First-principles data

When P-doped InGaZnO₄ (R3m, 11.1% of Zn sites substituted, 1.4×10²¹ cm⁻³) (crystalline, separate Ga and Zn layers, periodic dopants (q = 0, site sym. m), undoped r2SCAN cell, w/o SOC) is calculated with r2SCAN (remark: the same calculation in HSE06 missed its lab check; the host is distorted throughout the cell; another form is close in energy, and other methods may prefer it), the optical (conductivity) effective mass of electrons is 0.520 m_e and the intraband plasma frequency is 1.90 eV.